DFT results

r²SCAN run on Ru3Sb2Zr2 (No. 160) finished: Zr 4d electron count per atom (filled states) = 3.0, centre of gravity of the occupied Zr 4d states with respect to the top of the valence band = -2.72 eV, Ru 4d electron count per atom (filled states) = 7.6, centre of gravity of the occupied Ru 4d states with respect to the top of the valence band = -2.51 eV, Sb 5s electron count per atom (filled states) = 1.4, centre of gravity of the occupied Sb 5s states with respect to the top of the valence band = -10.69 eV
r²SCAN run on CoS6Zr3 (No. 148) finished: Co 3d electron count per atom (filled states) = 7.7, centroid of the occupied Co 3d PDOS (EF = 0) = -2.07 eV, Zr 4d electron count per atom (filled states) = 2.8, S 3p electron count per atom (filled states) = 4.6, centroid of the occupied S 3p PDOS (EF = 0) = -4.14 eV
r²SCAN run on Co3SiY2 (No. 166) finished: Y 4d electron count per atom (filled states) = 2.4, centroid of the occupied Y 4d PDOS (EF = 0) = -2.39 eV, Co 3d electron count per atom (filled states) = 7.8, centroid of the occupied Co 3d PDOS (EF = 0) = -2.07 eV, Si 3p electron count per atom (filled states) = 3.1, centroid of the occupied Si 3p PDOS (EF = 0) = -3.57 eV
r²SCAN run on AlEu2O6Ti (No. 14) finished: Eu 5d electron count per atom (filled states) = 1.0, centroid of the occupied Eu 5d PDOS (EF = 0) = -4.78 eV, Eu 4f electron count per atom (filled states) = 6.6, centroid of the occupied Eu 4f PDOS (EF = 0) = -0.73 eV, Al 3p electron count per atom (filled states) = 0.6, centroid of the occupied Al 3p PDOS (EF = 0) = -5.99 eV
r²SCAN run on Ga5Mg6 (No. 12) finished: Ga 4s electron count per atom (filled states) = 1.4, centroid of the occupied Ga 4s PDOS (EF = 0) = -5.96 eV, Ga 4p electron count per atom (filled states) = 2.8, centroid of the occupied Ga 4p PDOS (EF = 0) = -3.06 eV
r²SCAN run on Hf2SnTa (No. 123) finished: Hf 5d electron count per atom (filled states) = 3.1, centroid of the occupied Hf 5d PDOS (EF = 0) = -1.83 eV, Ta 5d electron count per atom (filled states) = 4.1, centroid of the occupied Ta 5d PDOS (EF = 0) = -1.34 eV, Sn 5s electron count per atom (filled states) = 1.3, centroid of the occupied Sn 5s PDOS (EF = 0) = -8.18 eV
r2SCAN+U run on Br6GaNa2Pu (No. 146) finished: Ga 4s electron count per atom (filled states) = 1.9, centre of gravity of the occupied Ga 4s states with respect to the top of the valence band = -2.99 eV, Ga 4p electron count per atom (filled states) = 0.9, Pu 6d electron count per atom (filled states) = 1.9, Pu 5f electron count per atom (filled states) = 5.2, centre of gravity of the occupied Pu 5f states with respect to the top of the valence band = -0.75 eV
r²SCAN run on Rh2SbSi (No. 31) finished: Sb 5p electron count per atom (filled states) = 3.1, centroid of the occupied Sb 5p PDOS (EF = 0) = -4.40 eV
r²SCAN run on Ac2InTl (No. 225) finished: Tl 6p electron count per atom (filled states) = 1.9, centroid of the occupied Tl 6p PDOS (EF = 0) = -1.73 eV, In 5s electron count per atom (filled states) = 1.2, centroid of the occupied In 5s PDOS (EF = 0) = -5.36 eV, In 5p electron count per atom (filled states) = 2.0, centroid of the occupied In 5p PDOS (EF = 0) = -1.60 eV
r2SCAN+rVV10 run on PaTe2Br2 (C2/m) finished: Pa 6d electron count per atom (filled states) = 2.6, Pa 5f electron count per atom (filled states) = 1.8, centroid of the occupied Pa 5f PDOS (EF = 0) = -1.57 eV, Te 5s electron count per atom (filled states) = 1.8, centroid of the occupied Te 5s PDOS (EF = 0) = -11.14 eV, Te 5p electron count per atom (filled states) = 4.1
r2SCAN+U run on K2MnNaO4 (No. 70) finished: K 3p electron count per atom (filled states) = 6.0, centre of gravity of the occupied K 3p states with respect to the top of the valence band = -12.83 eV, Mn 3d electron count per atom (filled states) = 4.8, centre of gravity of the occupied Mn 3d states with respect to the top of the valence band = -4.24 eV, O 2p electron count per atom (filled states) = 5.0, centre of gravity of the occupied O 2p states with respect to the top of the valence band = -2.72 eV
r²SCAN run on AuPd2Sc4Zn (No. 166) finished: Sc 3d electron count per atom (filled states) = 1.9, centroid of the occupied Sc 3d PDOS (EF = 0) = -2.13 eV, Pd 4d electron count per atom (filled states) = 9.3, centroid of the occupied Pd 4d PDOS (EF = 0) = -3.50 eV, Au 5d electron count per atom (filled states) = 9.6, centroid of the occupied Au 5d PDOS (EF = 0) = -5.49 eV